First-principles data

trigonal Be3ZnCd2Se3Te3 (P31m), (10-10) face, 18.3 Å thick layer; hybrid DFT (HSE06); E_vac − E_VBM 5.85 eV
Cr2RhN (R3m), (11-20) surface, 5.4 Å film; r2SCAN+rVV10 (remark: doubtful); surface energy 3.00 J m⁻²